{"formula": "Pt3In5Al", "sg": "P3m1", "case": "Va_{In} (q = 0) defect (site 2 of 5), 36-atom host supercell", "xc": "PBEsol", "DOS near EF (about ±0.4 eV) [states/eV per atom]": 0.397}
{"formula": "ThRhAl", "sg": "P-62m", "xc": "PBEsol", "DOS near EF (about ±0.4 eV) [states/eV per atom]": 0.656}
{"formula": "molybdenum mononitride (MoN)", "sg": "P6_3/mmc", "case": "Va_{Mo} (q = 0) defect (site 1 of 2), 32-atom host supercell", "xc": "r2SCAN", "remark": "doubtful: the average over energy may be far from the value at the Fermi level itself, and can even change the other way", "DOS near EF (about ±0.4 eV) [states/eV per atom]": 0.351}
{"formula": "ThPt2", "sg": "Fd-3m", "case": "neutral Pt vacancy, 24-atom cell", "xc": "r2SCAN", "DOS near EF (about ±0.4 eV) [states/eV per atom]": 0.752}
{"formula": "Sr2Co2O5", "sg": "P4/mmm", "case": "Mn_{Co} defect (4-fold site), 12.5% Mn-doped", "xc": "PBE", "DOS near EF (about ±0.4 eV) [states/eV per atom]": 0.528, "spin polarisation near the Fermi level [%]": -70.25, "total magnetization of the cell [Bohr magnetons]": 22.98, "max. atomic spin moment ms [Bohr magnetons]": 3.454}
{"formula": "FeB-type titanium monoboride", "case": "P_{B} defect, 1 out of 16", "xc": "r2SCAN", "DOS near EF (about ±0.4 eV) [states/eV per atom]": 0.464}
{"formula": "Mg10AlIn3", "sg": "Cm", "xc": "PBE", "DOS near EF (about ±0.4 eV) [states/eV per atom]": 0.375, "enthalpy of mixing ΔH_mix from the C2/m end members Mg5In2 and Mg5Al2 [meV/atom]": -0.186}
{"formula": "Ti3Ta2Ru5", "sg": "P2/m", "xc": "LDA", "DOS near EF (about ±0.4 eV) [states/eV per atom]": 0.959}
{"formula": "MoSi3C4", "sg": "P3m1", "case": "Va_{Si} (q = 0) defect (site 1 of 3), 32-atom host supercell", "xc": "PBE", "DOS near EF (about ±0.4 eV) [states/eV per atom]": 0.300}
{"formula": "MnVO4", "sg": "Cmmm", "xc": "LDA", "DOS near EF (about ±0.4 eV) [states/eV per atom]": 0.479, "spin polarisation near the Fermi level [%]": -23.97, "max. atomic spin moment ms [Bohr magnetons]": 2.412}
{"formula": "FeNi2", "sg": "I4/mmm", "case": "Cr substituting for Fe, 1 in 9", "xc": "PBE", "remark": "doubtful", "DOS near EF (about ±0.4 eV) [states/eV per atom]": 1.022, "spin polarisation near the Fermi level [%]": -45.43, "total magnetization of the cell [Bohr magnetons]": 27.87, "max. atomic spin moment ms [Bohr magnetons]": 2.620}
{"formula": "GaAl", "sg": "C2/m", "xc": "PBE", "DOS near EF (about ±0.4 eV) [states/eV per atom]": 0.396}
{"formula": "Sn4GeSi3", "sg": "R3m", "case": "B_{Si} defect (next to 3 Ge and 1 Si), +1% biaxial strain in the (0001) plane, 1/12 doping", "xc": "LDA", "DOS near EF (about ±0.4 eV) [states/eV per atom]": 0.162}
{"formula": "SrCaZr2Al8", "sg": "Cm", "case": "Al_{i} (q = 0) defect, 36-atom host supercell", "xc": "PBE", "DOS near EF (about ±0.4 eV) [states/eV per atom]": 0.421}
{"formula": "TaWTe4", "sg": "P-6m2", "case": "Sb_{Te} defect (next to 3 W), 1 out of 16", "xc": "rev-vdW-DF2", "remark": "doubtful: the average over energy may be far from the value at the Fermi level itself, and can even change the other way", "DOS near EF (about ±0.4 eV) [states/eV per atom]": 0.518}
{"formula": "Heusler LiAg2In", "case": "Ga_{Li} defect, 1 out of 8", "xc": "PBEsol", "DOS near EF (about ±0.4 eV) [states/eV per atom]": 0.282}
{"formula": "hexagonal pentatantalum trisilicide", "case": "Va_{Si} (q = 0) defect, 32-atom host supercell", "xc": "PBEsol", "DOS near EF (about ±0.4 eV) [states/eV per atom]": 0.635}
{"formula": "palladium (Pd)", "case": "Ir_{Pd} defect, 1 out of 27", "xc": "LDA", "remark": "doubtful", "DOS near EF (about ±0.4 eV) [states/eV per atom]": 1.571}
{"formula": "B32 LiGa", "case": "Ga_{Li} (q = 0) defect, 32-atom host supercell", "xc": "PBEsol", "DOS near EF (about ±0.4 eV) [states/eV per atom]": 0.206}
{"formula": "germanium (Ge)", "sg": "I4_1/amd", "case": "Va_{Ge} (q = 0) defect, 32-atom supercell at +1% (001) epitaxial strain", "xc": "PBEsol", "DOS near EF (about ±0.4 eV) [states/eV per atom]": 0.232}
{"formula": "SnGe", "sg": "P-3m1", "xc": "LDA", "DOS near EF (about ±0.4 eV) [states/eV per atom]": 0.091}
{"formula": "YCoGa5", "sg": "P4/mmm", "case": "Co_{i} (q = 0) defect, 28-atom host supercell", "xc": "LDA", "DOS near EF (about ±0.4 eV) [states/eV per atom]": 0.409}
{"formula": "Hf3TiCN3", "sg": "P4mm", "xc": "rSCAN", "DOS near EF (about ±0.4 eV) [states/eV per atom]": 0.299}
{"formula": "AsSbSeTe2", "sg": "Imm2", "xc": "PBEsol", "DOS near EF (about ±0.4 eV) [states/eV per atom]": 0.567}